Task: estimate the r2SCAN result for a Si dangling bond (backed by three O) with added Cl near the interface of SiO2 on Si(110) (4.3 Å into the a-SiO2 from interface 2) (remark: one site in one model; the site was built around H, so may be tight; a lower structure may be missing; not checked against measurements).
Answer: binding energy (positive if bound) relative to a free Cl atom (charge 0 before and after) 4.82 eV, binding energy (positive if bound) relative to a free Cl atom (Fermi level at the VBM of Si) 4.28 eV, binding energy (positive if bound) relative to a free Cl atom (Fermi level at mid-gap of Si) 4.66 eV and binding energy (positive if bound) relative to a free Cl atom (Fermi level at the CBM of Si) 4.82 eV

Task: estimate the HSE06 result for oxygen vacancy with incorporated chlorine near the interface between amorphous SiO2 and the amorphous InGaZnO4 beneath it (1.2 Å into the a-InGaZnO4 from interface 2) (remark: one site in one model; not checked against measurements).
Answer: binding energy (positive if bound) relative to a free Cl atom (charge +1 before and after) 3.93 eV, binding energy (positive if bound) relative to a free Cl atom (charge 0 before and after) 2.45 eV and binding energy (positive if bound) relative to a free Cl atom (Fermi level at the CBM of amorphous InGaZnO4) 3.09 eV

Task: estimate the HISS result for oxygen vacancy with incorporated chlorine near the interface between amorphous Al2O3 and the amorphous InGaZnO4 beneath it (0.7 Å into the a-InGaZnO4 from interface 2) (remark: one site in one model; not checked against measurements).
Answer: binding energy (positive if bound) relative to a free Cl atom (charge +1 before and after) 4.98 eV

Task: estimate the HSE06 result for V_O + Cl near the interface of a-Al2O3 on bixbyite In2O3(001) (1.2 Å into the a-Al2O3 from interface 1) (remark: one site in one model; a lower structure may be missing; not checked against measurements).
Answer: binding energy (positive if bound) relative to a free Cl atom (Fermi level at the VBM of bixbyite In2O3) 0.47 eV, binding energy (positive if bound) relative to a free Cl atom (Fermi level at mid-gap of bixbyite In2O3) 1.77 eV and binding energy (positive if bound) relative to a free Cl atom (Fermi level at the CBM of bixbyite In2O3) 3.07 eV